Computed values

Calculations on the gas-phase reaction SnMe2(OH)2 → SnMe(OH)2 + Me with CCSD(T)//PBE0-D3(BJ) yield a bond dissociation enthalpy at 298 K of 288.9 kJ/mol.

Calculations on the gas-phase reaction RhCl3 → RhCl2 + Cl with ωB97M-V//PBE0-D3(BJ) (remark: not checked against measurements; unsure, as CCSD(T) disagrees; a ground state's spin is unsure) yield a bond dissociation enthalpy at 298 K of 190.3 kJ/mol, a Gibbs energy of reaction at 298 K and 1 bar of 154 kJ/mol, a Gibbs energy of reaction at 500 K and 1 bar of 129 kJ/mol and a Gibbs energy of reaction at 700 K and 1 bar of 104 kJ/mol.

With ωB97M-V//PBE0-D3(BJ), we obtain for the gas-phase reaction TeCl(NMe2) → TeCl + NMe2 (remark: not checked against measurements; spin-orbit coupling is treated only roughly) a bond dissociation enthalpy at 298 K of 188.4 kJ/mol, a Gibbs energy of reaction at 298 K and 1 bar of 139 kJ/mol, a Gibbs energy of reaction at 500 K and 1 bar of 105 kJ/mol and a Gibbs energy of reaction at 700 K and 1 bar of 71 kJ/mol.

Calculations on the gas-phase reaction Ni(PF3)2 → Ni(PF3) + PF3 with ωB97M-V//PBE0-D3(BJ) (remark: this method missed its lab check) yield a bond dissociation enthalpy at 298 K of 146.0 kJ/mol, a Gibbs energy of reaction at 298 K and 1 bar of 102 kJ/mol, a Gibbs energy of reaction at 500 K and 1 bar of 70 kJ/mol and a Gibbs energy of reaction at 700 K and 1 bar of 38 kJ/mol.

With CCSD(T)//PBE0-D3(BJ), we obtain for the gas-phase reaction GaH2(OH) → GaH(OH) + H (remark: not checked against measurements) a bond dissociation enthalpy at 298 K of 336.4 kJ/mol.

Calculations on the gas-phase reaction InMe3(PMe3) → InMe3 + PMe3 with ωB97M(2)//PBE0-D3(BJ) (remark: this method missed its lab check) yield a bond dissociation enthalpy at 298 K of 68.8 kJ/mol.

Calculations on the gas-phase reaction WOF4 → WOF3 + F with PBE0-D3(BJ) yield a bond dissociation enthalpy at 298 K of 526.1 kJ/mol and a reaction entropy at 298 K and 1 bar of 166 J/(mol K).

Calculations on the gas-phase reaction Ir(Me-amd)(cod) → Ir(Me-amd) + cod (Me-amd: N,N'-dimethylacetamidinato, cod: 1,5-cyclooctadiene) with PBE0-D3(BJ) (remark: not checked against measurements) yield a bond dissociation enthalpy at 298 K of 485.2 kJ/mol and a reaction entropy at 298 K and 1 bar of 215 J/(mol K).

Calculations on the gas-phase reaction Y(tBu)Cl2 → YCl2 + tBu with PBE0-D3(BJ) (remark: not checked against measurements) yield a bond dissociation enthalpy at 298 K of 232.0 kJ/mol and a reaction entropy at 298 K and 1 bar of 177 J/(mol K).

Calculations on the gas-phase reaction MoH6 → MoH5 + H with CCSD(T)//PBE0-D3(BJ) (remark: not checked against measurements) yield a bond dissociation enthalpy at 298 K of 263.9 kJ/mol.

Calculations on the gas-phase reaction TiCp2Me2 → TiCpMe2 + Cp with CCSD(T)//PBE0-D3(BJ) (remark: not checked against measurements) yield a bond dissociation enthalpy at 298 K of 348.3 kJ/mol.

Calculations on the gas-phase reaction La(vinyl)3 → La(vinyl)2 + vinyl with PBE0-D3(BJ) (remark: not checked against measurements) yield a bond dissociation enthalpy at 298 K of 313.9 kJ/mol and a reaction entropy at 298 K and 1 bar of 162 J/(mol K).